According to GGA-PBEsol, CeTi₂Sn₂Sb [P4mm] has a density of states within about 0.2 eV of the Fermi energy of 2.259 states/eV per atom, a degree of spin polarisation around E_F of 49.27 % and a maximum atom-resolved spin moment of 0.793 Bohr magnetons.
According to LDA, ordered PdGe₀.₅Si₀.₅ [Pmn2₁] (under biaxial strain of +0.75% in the (001) plane) has a density of states within about 0.2 eV of the Fermi energy of 0.230 states/eV per atom, a ΔE vs. the undeformed cell of 1.140 meV per atom and a mean biaxial stress (tension positive) of 1.617 GPa.
At the r²SCAN level, PbSnO2Se [P4/mmm] (remark: doubtful) shows a density of states within about 0.2 eV of the Fermi energy of 0.077 states/eV per atom.
According to r²SCAN, Co₃Fe [P3̄m1] has a density of states within about 0.2 eV of the Fermi energy of 0.927 states/eV per atom, a Fermi velocity averaged over the Fermi surface of 3.086 10⁵ m/s, a degree of spin polarisation around E_F of -72.10 % and a maximum atom-resolved spin moment of 2.747 Bohr magnetons.
At the LDA (VWN) level, WVAs₂Cl₂ [P6̄m2] shows a density of states within about 0.2 eV of the Fermi energy of 0.618 states/eV per atom.
At the AM05 level, SnSi₃C₂Ge₂ [Cmm2] shows a density of states within about 0.2 eV of the Fermi energy of 0.201 states/eV per atom.
At the GGA-PBE level, Zr₂TiC₃ [P3̄m1] shows a density of states within about 0.2 eV of the Fermi energy of 0.153 states/eV per atom, a direction-averaged Drude plasma frequency of 3.312 eV, an in-plane Drude plasma frequency of 3.265 eV, a c-axis unscreened plasma energy of 3.403 eV, a direction-averaged ρλ of 27.66 10⁻¹⁶ Ω m² and a resistivity–mean free path product in the basal plane of 29.04 10⁻¹⁶ Ω m².
According to PW91, Pt₆TaGeSi [P6̄] has a density of states within about 0.2 eV of the Fermi energy of 0.389 states/eV per atom.
According to r²SCAN, half-Heusler ErNiSb [F4̄3m] (remark: doubtful) has a density of states within about 0.2 eV of the Fermi energy of 0.340 states/eV per atom and a degree of spin polarisation around E_F of -80.66 %.
According to LDA (VWN), B2 AlRu [Pm3̄m] has a density of states within about 0.2 eV of the Fermi energy of 0.793 states/eV per atom and a Fermi velocity averaged over the Fermi surface of 5.579 10⁵ m/s.
At the LAK level, TiNi4Al [F-43m] (-2.4% biaxial strain in the (001) plane) shows a density of states within about 0.2 eV of the Fermi energy of 0.704 states/eV per atom.
At the AM05 level, rock-salt ZrN [Fm-3m] (+2.25% uniaxial strain along [001]) shows a density of states within about 0.2 eV of the Fermi energy of 0.334 states/eV per atom, a Fermi velocity averaged over the Fermi surface of 10.05 10⁵ m/s, a ΔE vs. the undeformed cell of 9.167 meV per atom and a stress along the uniaxial loading direction (positive for tension) of 10.69 GPa.
According to GGA-PBE, Li₂NbOsSe₆ [R3] has a density of states within about 0.2 eV of the Fermi energy of 0.678 states/eV per atom.
According to r²SCAN, ordered Hf₀.₅Zr₀.₅C [R3̄m] (under biaxial strain of +2% in the (0001) plane) has a density of states within about 0.2 eV of the Fermi energy of 0.128 states/eV per atom.
At the GGA-PBEsol level, MnWB₂ [Amm2] shows a density of states within about 0.2 eV of the Fermi energy of 0.450 states/eV per atom, a Fermi velocity averaged over the Fermi surface of 4.116 10⁵ m/s, a degree of spin polarisation around E_F of -9.99 % and a maximum atom-resolved spin moment of 1.828 Bohr magnetons.
At the GGA-PBEsol level, tantalum diselenide [P6₃/mmc] (fixed TaS₂ cell) shows a density of states within about 0.2 eV of the Fermi energy of 0.635 states/eV per atom.
At the GGA-PBE level, A15 vanadium-gallium (under biaxial strain of +2% in the (001) plane) shows a density of states within about 0.2 eV of the Fermi energy of 1.706 states/eV per atom, a maximum atom-resolved spin moment of 0.000 Bohr magnetons, a ΔE vs. the undeformed cell of 5.184 meV per atom and a mean biaxial stress (tension positive) of 3.569 GPa.
According to LDA, an atomically thin sheet of Ge₃SSe₅ has a density of states within about 0.2 eV of the Fermi energy of 0.287 states/eV per atom.
At the WC level, HfZn₃ [I4/mmm] shows a density of states within about 0.2 eV of the Fermi energy of 0.324 states/eV per atom.
According to r2SCAN+D3(BJ), WNbO₄ [P6̄m2] has a density of states within about 0.2 eV of the Fermi energy of 0.423 states/eV per atom.
According to LDA, L12 VPd₃ has a density of states within about 0.2 eV of the Fermi energy of 1.132 states/eV per atom, a Fermi velocity averaged over the Fermi surface of 2.278 10⁵ m/s, a degree of spin polarisation around E_F of 90.62 % and a maximum atom-resolved spin moment of 1.344 Bohr magnetons.
At the LDA level, TaWC [P3m1] shows a density of states within about 0.2 eV of the Fermi energy of 0.329 states/eV per atom and a Fermi velocity averaged over the Fermi surface of 6.716 10⁵ m/s.
At the GGA-PBE level, Fe₂CoPt₃Ni₂ [Pmm2] (+2.25% shear deformation between [001] and [010]) shows a density of states within about 0.2 eV of the Fermi energy of 0.663 states/eV per atom, a degree of spin polarisation around E_F of -49.51 %, a maximum atom-resolved spin moment of 3.058 Bohr magnetons, a ΔE vs. the undeformed cell of 2.347 meV per atom and a shear stress σ_s of 2.548 GPa.
According to LDA, Ag2BiPO6 [R3] (+2.4% uniaxial strain along [0001]) (remark: doubtful) has a density of states within about 0.2 eV of the Fermi energy of 0.168 states/eV per atom.
At the GGA-PBEsol level, Ag₂PdSn [P3m1] shows a density of states within about 0.2 eV of the Fermi energy of 0.317 states/eV per atom.
According to LAK, Bi2Se3 [R-3m] has a density of states within about 0.2 eV of the Fermi energy of 0.150 states/eV per atom.
According to r²SCAN, GaSb₃SeTe₅ [Imm2] (remark: doubtful) has a density of states within about 0.2 eV of the Fermi energy of 0.451 states/eV per atom.
According to GGA-PBEsol, PdNiGe₂ [P2₁/m] (ε_[010] = -0.75%, uniaxial) has a density of states within about 0.2 eV of the Fermi energy of 0.351 states/eV per atom and a stress along the uniaxial loading direction (positive for tension) of -0.704 GPa.
According to r²SCAN, β-ditantalum nitride has a density of states within about 0.2 eV of the Fermi energy of 0.320 states/eV per atom.
At the revPBE level, Sc2Fe2N3Cl3 [P-6m2] (remark: not the ground state) shows a density of states within about 0.2 eV of the Fermi energy of 0.617 states/eV per atom, a degree of spin polarisation around E_F of -72.31 % and a maximum atom-resolved spin moment of 3.655 Bohr magnetons.
According to r²SCAN, LaAl₂Ge₂ [P3̄m1] has a density of states within about 0.2 eV of the Fermi energy of 0.348 states/eV per atom.
According to r²SCAN, tungsten phosphide [P6̄m2] has a density of states within about 0.2 eV of the Fermi energy of 0.366 states/eV per atom and a Fermi velocity averaged over the Fermi surface of 6.999 10⁵ m/s.